Simulation summary

r2SCAN run on dichromium carbide (Pnnm, #58) finished: bulk modulus K = 129 GPa
r²SCAN+rVV10 run on Ag₃VTe₄ (1 0 0) surface (P4̄3m, #215) (remark: may be polar) finished: γ_surf = 0.5 J/m2
r²SCAN+rVV10 run on Nd₃AsTe₃ (I4₁32, #214) finished: ΔHf = -1.7 eV per atom
r2SCAN run on Li4Sr3Si2N6 (Cm) finished: theoretical density = 3.63 g/cm³, cohesive energy per atom = 4.33 eV per atom
r²SCAN+U run on Y₂Cu₂O₅ (Pna2₁, #33) finished: calculated VBM–CBM gap = 2.1 eV
r²SCAN+rVV10 run on Na₂Si₇As₆ (P2₁/m, #11) finished: elongation of the equilibrium crystal shape = 2.11, ECS flatness = 1.86, fraction of the Wulff shape covered by the predominant {hkl} family = 56 %, Wulff-averaged surface energy = 0.44 J/m2, formation energy of a 5 nm nanoparticle = -0.124 eV per atom, particle sphericity from the Wulff construction = 0.72
r2SCAN run on Zr₂Ta₂C₃N (I4/mmm, #139) finished: bulk modulus K = 281 GPa
r²SCAN+D4 run on GaSiTe (P3̄m1, #164) finished: modulus of rigidity = 23 GPa, elastic modulus = 56 GPa
r2SCAN run on CaSc₂O (P4/nmm, #129) finished: theoretical density = 3.12 g/cm³, cohesive energy per atom = 4.79 eV per atom, D(EF) = 0.47 per eV per atom
HSE06 run on Mg₄Sc₃Sb₂N₉ (C2/m, #12) finished: calculated VBM–CBM gap = 2.5 eV
r²SCAN, from the Fermi surface run on MnGaAl2 (I4/mmm) finished: average Drude plasma frequency = 4.14 eV
r²SCAN+rVV10 run on K₂CaMg₅Sn₄Sb₆O₃₀ (P3, #143) finished: theoretical density = 5.37 g/cm³, decomposition energy ΔEd (compound minus competing phases) = 41 meV atom⁻¹, cohesive energy per atom = 4.79 eV per atom